We ran PW91 on the (11-20) surface plane of hexagonal CoCu (No. 187) (t_film = 7.4 Å) and found that its magnetization M is 0.81 μ_B/atom.
When the (11-20) surface plane of rhombohedral RhCo (No. 166) (t_film = 4.0 Å) is calculated with GGA-PBE, the magnetization M is 1.39 μ_B/atom.
When the (11-20) surface plane of trigonal FePtNi (No. 156) (t_film = 4.0 Å) is calculated with GGA-PBE, the magnetization M is 1.38 μ_B/atom.
We ran GGA-PBE on α-Fe and found that its magnetization M is 2.13 μ_B/atom. Experimentally, it has a saturation moment per atom of 2.22 μB (from saturation magnetisation).
When the (110) surface plane of tetragonal Mn2ZnAl (No. 123) (t_film = 3.8 Å) is calculated with GGA-PBEsol, the magnetization M is 1.65 μ_B/atom.
When the (10-10) surface of MnNiS2 (R-3m) (5.8 Å film) is calculated with LDA (remark: doubtful), the magnetization M is 0.29 μ_B/atom.
When the (100) surface plane of monoclinic PdNi (No. 12) (t_film = 8.7 Å) is calculated with GGA-PBE, the magnetization M is 0.57 μ_B/atom.
We ran RPBE on the (001) surface of LaMnSi2 (Cmcm) (6.0 Å film) and found that its magnetization M is 0.65 μ_B/atom.